Q: What does r2SCAN+rVV10 give for an Al atom (in AlBr; bonded to Br, and to 3 O of the surface) of the adsorbed product of the step O-H* + O-AlBr2* → (O)2AlBr* + HBr (earlier: AlBr3 monomer binds at O-H and loses Br as HBr) on am-SiO2 with a surface OH concentration of 4.1 per nm² (at a coverage of 0.69/nm²) (remark: one small patch, and a learned potential made the glass; the surface is metastable, as it has a lower form; the product may have lower forms)?
A: The d(Al–Br) is 2.27 Å, the minimum Al–O bond distance to the substrate is 1.73 Å, the largest Al(adsorbate)–O(surface) bond distance is 1.98 Å and the Δz above the uppermost heavy atom of the adsorbate-free surface is -0.3 Å.